When Zr2MnGa8 (#123) is calculated with r²SCAN, the logarithmic volume derivative of the magnetic moment is 1.79 and the K is 99.5 GPa. When Mo2Fe21B6 (#225) is calculated with r²SCAN, the logarithmic volume derivative of the magnetic moment is 0.92 and the K is 215 GPa. When Y2MnIr3 (#166) is calculated with r²SCAN, the logarithmic volume derivative of the magnetic moment is 0.83 and the K is 170 GPa. We ran r²SCAN on CoZnSn (#63) and found that its logarithmic volume derivative of the magnetic moment is 3.31 and its K is 110 GPa. When NiIrPt2 (#160) is calculated with r²SCAN, the logarithmic volume derivative of the magnetic moment is 3.01 and the K is 262 GPa. When MoNi4Pt3 (#139) is calculated with r²SCAN, the logarithmic volume derivative of the magnetic moment is 8.42 and the K is 242 GPa. When Y2Ru3Zn (#166) is calculated with r²SCAN, the logarithmic volume derivative of the magnetic moment is 2.16 and the K is 142 GPa. When Heusler Fe2VSn is calculated with r²SCAN, the logarithmic volume derivative of the magnetic moment is 1.72 and the K is 149 GPa. When VMnNi4 (#12) is calculated with r²SCAN, the logarithmic volume derivative of the magnetic moment is 2.03 and the K is 180 GPa. We ran r²SCAN on FeV3S6 (#182) and found that its logarithmic volume derivative of the magnetic moment is 3.43 and its K is 58.6 GPa. When Ti5In2Al (#139) is calculated with r²SCAN, the logarithmic volume derivative of the magnetic moment is 2.47 and the K is 104 GPa. We ran r²SCAN on GdNi12B6 (#166) and found that its logarithmic volume derivative of the magnetic moment is -0.01 and its K is 212 GPa.